First-principles data

| compound | space group | method | remark | alloy formation enthalpy from the Cmmm parent compounds KAg3Cl6 and KAg3F6 [meV atom⁻¹] |
|---|---|---|---|---|
| KAg3Cl2F4 | Cmmm | PBEsol | doubtful: the cell and its end members may not have kept one structure | 70.25 |